| formula | symmetry | case | functional | remark | atomic volume [Å^3/atom] |
|---|---|---|---|---|---|
| Mg6FeS6O2 | I4/mmm | - | DFT (PBEsol) | - | 16.4 |
| Ba2SrScO6 | Fm-3m | - | OFR2 | - | 16.6 |
| CaPtSe3 | P63/mmc | - | MACE-MPA-0 (machine-learned potential) | doubtful: it relaxed to a cell whose proportions differ from the given one's by over 8% | 24.7 |
| Cd3MgS2Te2 | Pmm2 | +0.8% biaxial strain in the (100) plane | DFT (PBEsol) | - | 29.0 |